Calculated properties

hybrid DFT (HSE06) gives the (001) surface of VSiO3 (C2/c) (7.4 Å film) (remark: not the ground state) a conduction band minimum below the vacuum level of 4.22 eV.

DFT (r2SCAN) gives neutral oxygen at an interstitial site (Oᵢ) in InAl₅P₂Sb₄ (P1, #1) (cell size N_atoms = 36) a largest host-atom relaxation distance of 0.410 Å.

r2SCAN+D3(BJ) gives InGa₅TeSeS₄ (Cm, #8) a hole effective mass mh* harmonically averaged over directions of 0.421 m₀ and an excess enthalpy over a mechanical mixture of Cm InGa₅TeSe₅ and Cm InGa₅TeS₅ of -3.282 meV atom⁻¹.

DFT-PBEsol predicts that CaAl₂Se₄ (I422, #97) has a VRH shear modulus G of 21.30 GPa, a Young's modulus E in the Hill approximation of 53.83 GPa, a C11 of 49.35 GPa, a C12 of 30.27 GPa and a C13 of 19.65 GPa.

DFT (LDA) predicts that the (100) surface of LaScRhSi2 (I-4m2) (4.2 Å film) (remark: doubtful: it includes the strain energy of another functional's geometry) has a surface energy σ of 1.50 J/m².

hybrid DFT (HSE06) predicts that SrMgAu₂Ga₂ (P3̄m1, #164) (remark: doubtful: it includes the strain energy of another functional's geometry) has a heat of formation of -0.60 eV atom⁻¹.

r2SCAN+rVV10 predicts that neutral nickel on the iron site (Ni_Fe) (next to 7 Fe, 4 Ga and 3 Ni) in Fe₄NiGa₂ (R3̄m, #166) (pure-element reservoirs, 28-atom supercell) (remark: doubtful: it includes the strain energy of another functional's geometry) has a defect formation energy of -0.28 eV.

DFT-PBEsol predicts that Ti₄IrAu(110) (P4/mmm, #123) (8.6 Å thick film) has a workfunction of 4.11 eV.

DFT (r2SCAN) gives double perovskite La₂CoMnO₆(010) (P2₁/c, #14) (5.4 Å thick film) a conduction band minimum below the vacuum level of 4.83 eV.

PET-MAD-S 1.6 (machine-learned potential) predicts that InGa₄AsSb₄ (Imm2, #44) (remark: without LO-TO splitting) has a maximum zone-center phonon frequency (no LO-TO splitting) of 244 cm-1.

hybrid DFT (HSE06) predicts that the (110) surface of Ti2NbSn (Ama2) (10.7 Å film) has a DOS near EF (about ±0.2 eV) of 0.788 states/eV per atom.

HISS gives a neutral Sc vacancy in ScIr2In (P4/mmm) (32-atom cell) a DOS near EF (about ±0.4 eV) of 0.281 states/eV per atom.